First-principles data

[r2SCAN meta-GGA] Fe3CoP4 (space group Pm, #6), substitutional Ni impurity at the Co site, 1 of 4 replaced (remark: doubtful): electronic DOS in a window of about ±0.4 eV centered on the Fermi energy = 0.321 states/eV per atom, net spin magnetic moment per cell = 3.433 μ_B, maximum spin magnetic moment on a single atom = 1.234 μ_B
[HSEsol] Ti2Ni2Cu2InAl (space group P-4m2, #115), neutral Ti vacancy (14-fold site), supercell of 32 atoms: electronic DOS in a window of about ±0.4 eV centered on the Fermi energy = 0.387 states/eV per atom
[DFT (PBEsol)] titanium disilicide (space group P3212, #153), substitutional Re impurity at the Ti site, 1 of 9 replaced: electronic DOS in a window of about ±0.4 eV centered on the Fermi energy = 0.347 states/eV per atom
[rVV10] TiHf2TaSe8 (space group P2/m, #10): electronic DOS in a window of about ±0.4 eV centered on the Fermi energy = 0.381 states/eV per atom, G_VRH = 24.72 GPa, Young's modulus (Voigt–Reuss–Hill average) = 60.87 GPa, Poisson's ratio (Voigt–Reuss–Hill average) = 0.231